First-principles data

According to PET-OMat, harmonic (on a structure that the potential relaxed and DFT didn't), Cs2CaFeZr2F14 in #38 (element: Fe) has a wavenumber of the lowest-lying q = 0 optical phonon computed with an ML potential (negative for an unstable mode) of 29 1/cm, a highest Γ-point phonon frequency without LO-TO splitting (machine-learning potential) of 566 1/cm, a lowest phonon frequency at cell-doubling wavevectors from a machine-learning potential (negative if imaginary) of -23 1/cm, a largest imaginary phonon frequency from a machine-learning potential (given as negative, 0 if none) of -23 1/cm and a highest phonon wavenumber calculated with a machine-learning force field of 576 1/cm.
At the a learned potential, harmonic, on a structure that the potential relaxed and DFT didn't level, NaBr2 in #166 shows a wavenumber of the lowest-lying q = 0 optical phonon computed with an ML potential (negative for an unstable mode) of 35 1/cm, a highest Γ-point phonon frequency without LO-TO splitting (machine-learning potential) of 217 1/cm, a lowest phonon frequency at cell-doubling wavevectors from a machine-learning potential (negative if imaginary) of -9 1/cm and a highest phonon wavenumber calculated with a machine-learning force field of 260 1/cm.
According to PET-OMat, harmonic (on a structure that the potential relaxed and DFT didn't), BeMnAl2O6 in #4 has a wavenumber of the lowest-lying q = 0 optical phonon computed with an ML potential (negative for an unstable mode) of 180 1/cm, a highest Γ-point phonon frequency without LO-TO splitting (machine-learning potential) of 897 1/cm, a lowest phonon frequency at cell-doubling wavevectors from a machine-learning potential (negative if imaginary) of 107 1/cm, a largest imaginary phonon frequency from a machine-learning potential (given as negative, 0 if none) of 0 1/cm, a highest phonon wavenumber calculated with a machine-learning force field of 967 1/cm and a mean phonon frequency ⟨ω⟩ (MLIP) of 482 1/cm.
According to PET-MAD, harmonic, on a structure that the potential relaxed and DFT didn't, SrP2O6 in #5 has a wavenumber of the lowest-lying q = 0 optical phonon computed with an ML potential (negative for an unstable mode) of 79 1/cm, a highest Γ-point phonon frequency without LO-TO splitting (machine-learning potential) of 1239 1/cm, a lowest phonon frequency at cell-doubling wavevectors from a machine-learning potential (negative if imaginary) of 15 1/cm and a highest phonon wavenumber calculated with a machine-learning force field of 1300 1/cm.
According to PET-MAD, harmonic (on a structure that the potential relaxed and DFT didn't), Cu4BeTe2 in R-3m has a wavenumber of the lowest-lying q = 0 optical phonon computed with an ML potential (negative for an unstable mode) of 25 1/cm, a highest Γ-point phonon frequency without LO-TO splitting (machine-learning potential) of 269 1/cm, a lowest phonon frequency at cell-doubling wavevectors from a machine-learning potential (negative if imaginary) of -60 1/cm, a largest imaginary phonon frequency from a machine-learning potential (given as negative, 0 if none) of -60 1/cm and a highest phonon wavenumber calculated with a machine-learning force field of 306 1/cm.
At the a learned potential, harmonic, on a structure that the potential relaxed and DFT didn't level, CsSnF5 in P4/mmm shows a wavenumber of the lowest-lying q = 0 optical phonon computed with an ML potential (negative for an unstable mode) of -16 1/cm, a highest Γ-point phonon frequency without LO-TO splitting (machine-learning potential) of 619 1/cm, a lowest phonon frequency at cell-doubling wavevectors from a machine-learning potential (negative if imaginary) of -30 1/cm, a largest imaginary phonon frequency from a machine-learning potential (given as negative, 0 if none) of -30 1/cm and a highest phonon wavenumber calculated with a machine-learning force field of 664 1/cm.
According to PET-MAD, harmonic, on a structure that the potential relaxed and DFT didn't, Tl2Cd2Te3 in #36 has a wavenumber of the lowest-lying q = 0 optical phonon computed with an ML potential (negative for an unstable mode) of 20 1/cm, a highest Γ-point phonon frequency without LO-TO splitting (machine-learning potential) of 147 1/cm, a lowest phonon frequency at cell-doubling wavevectors from a machine-learning potential (negative if imaginary) of 11 1/cm, a largest imaginary phonon frequency from a machine-learning potential (given as negative, 0 if none) of 0 1/cm, a highest phonon wavenumber calculated with a machine-learning force field of 153 1/cm and a mean phonon frequency ⟨ω⟩ (MLIP) of 77 1/cm.
According to PET-OMat, harmonic, on a structure that the potential relaxed and DFT didn't, PbCoTe2O6 in #4 has a wavenumber of the lowest-lying q = 0 optical phonon computed with an ML potential (negative for an unstable mode) of 41 1/cm, a highest Γ-point phonon frequency without LO-TO splitting (machine-learning potential) of 710 1/cm, a lowest phonon frequency at cell-doubling wavevectors from a machine-learning potential (negative if imaginary) of 28 1/cm, a largest imaginary phonon frequency from a machine-learning potential (given as negative, 0 if none) of 0 1/cm, a highest phonon wavenumber calculated with a machine-learning force field of 732 1/cm and a mean phonon frequency ⟨ω⟩ (MLIP) of 277 1/cm.
At the PET-MAD, harmonic (on a structure that the potential relaxed and DFT didn't) level, Sr2CdZrO5 in #46 shows a wavenumber of the lowest-lying q = 0 optical phonon computed with an ML potential (negative for an unstable mode) of 32 1/cm, a highest Γ-point phonon frequency without LO-TO splitting (machine-learning potential) of 798 1/cm, a lowest phonon frequency at cell-doubling wavevectors from a machine-learning potential (negative if imaginary) of 31 1/cm, a largest imaginary phonon frequency from a machine-learning potential (given as negative, 0 if none) of 0 1/cm, a highest phonon wavenumber calculated with a machine-learning force field of 799 1/cm and a mean phonon frequency ⟨ω⟩ (MLIP) of 273 1/cm.
According to a learned potential, harmonic, on a structure that the potential relaxed and DFT didn't, SeO2 in #64 has a wavenumber of the lowest-lying q = 0 optical phonon computed with an ML potential (negative for an unstable mode) of 27 1/cm, a highest Γ-point phonon frequency without LO-TO splitting (machine-learning potential) of 967 1/cm, a lowest phonon frequency at cell-doubling wavevectors from a machine-learning potential (negative if imaginary) of 11 1/cm, a largest imaginary phonon frequency from a machine-learning potential (given as negative, 0 if none) of 0 1/cm, a highest phonon wavenumber calculated with a machine-learning force field of 977 1/cm and a mean phonon frequency ⟨ω⟩ (MLIP) of 377 1/cm.
At the a learned potential, harmonic, on a structure that the potential relaxed and DFT didn't level, Ba2Sr3O5 in #139 shows a wavenumber of the lowest-lying q = 0 optical phonon computed with an ML potential (negative for an unstable mode) of 57 1/cm, a highest Γ-point phonon frequency without LO-TO splitting (machine-learning potential) of 447 1/cm, a lowest phonon frequency at cell-doubling wavevectors from a machine-learning potential (negative if imaginary) of 32 1/cm, a largest imaginary phonon frequency from a machine-learning potential (given as negative, 0 if none) of 0 1/cm, a highest phonon wavenumber calculated with a machine-learning force field of 505 1/cm and a mean phonon frequency ⟨ω⟩ (MLIP) of 201 1/cm.
At the PET-OMat, harmonic (on a structure that the potential relaxed and DFT didn't) level, Na3VO4 in #121 shows a wavenumber of the lowest-lying q = 0 optical phonon computed with an ML potential (negative for an unstable mode) of 133 1/cm, a highest Γ-point phonon frequency without LO-TO splitting (machine-learning potential) of 791 1/cm, a lowest phonon frequency at cell-doubling wavevectors from a machine-learning potential (negative if imaginary) of 53 1/cm, a largest imaginary phonon frequency from a machine-learning potential (given as negative, 0 if none) of 0 1/cm, a highest phonon wavenumber calculated with a machine-learning force field of 845 1/cm and a mean phonon frequency ⟨ω⟩ (MLIP) of 319 1/cm.